formula	symmetry	case	expt.	theory	result
cubic perovskite barium titanate	-	-	bulk modulus = 200 GPa (cubic perovskite)	PBE	bulk modulus 161 GPa
TaNbN2	Fdd2	-	-	PBE	density of states within about 0.4 eV of the Fermi level 0.183 states/eV per atom
MgZnSe2	P3m1	+2.25% uniaxial strain parallel to [11-20]	-	PET-OMat-S+D3(BJ) (machine-learned potential)	volume 24.5 Å³/atom
KCo2Zn9	P6/mmm	P = 9 GPa	-	r2SCAN	density 7.429 g/cm³; mean distance to the nearest neighbour 2.466 Å; shortest distance from K to its first shell of neighbours 2.696 Å; longest distance from K to its first shell of neighbours 4.224 Å; change in volume -19.86 %